Calculated properties

* BaPdS3 in P63/mmc: PBEsol+DMFT largest screened d-shell local moment in the paramagnetic phase 0.000 Bohr magnetons, largest instantaneous d-electron local moment 0.976 Bohr magnetons
* MnPdPtO₆ in P3̄1c, #163, without spin polarization: LDA+U (remark: doubtful: it includes the strain energy of another functional's geometry) energy difference ΔE with respect to the ferromagnetically initialised state 2713 meV per Mn atom
* stannite Cu₂ZnGeS₄: PET-OMat-S (machine-learned potential) E − E(I4̄ ordering) 2.316 meV atom⁻¹
* BiCrI₆ in C2, #5: LDA (VWN) hole eff. mass (directional harmonic avg.) 2.015 m0, maximum atom-resolved spin moment 2.885 Bohr magnetons
* SnGe₃Si₁₀ in R3m, #160: vdW-DF2 average DOS within approximately ±0.4 eV of the Fermi level 0.088 states/eV per atom
* Li₂PbSnS₂Se₂ in P4̄2₁m, #113: hybrid DFT (HSE06) E − E(C2 ordering) -8.877 meV atom⁻¹
* Ba₂TiSnO₆ in Fm3̄m, #225, -2.25% (001) biaxial strain, out-of-plane dimension fixed: WC theoretical E_gap 3.23 eV
* face-centered cubic Pt: PET-OMat-S (machine-learned potential) speed of sound (longitudinal, polycrystalline) 3.879 km s⁻¹, speed of sound (shear waves, polycrystal) 1.491 km s⁻¹, Debye temperature derived from elastic moduli 201.3 K [observed: longitudinal speed of sound 4080 m/s, or 4.08 km/s (fcc, 293 K), transverse speed of sound 1730 m/s, or 1.73 km/s (293 K), Debye temperature 230 K (approximate value)]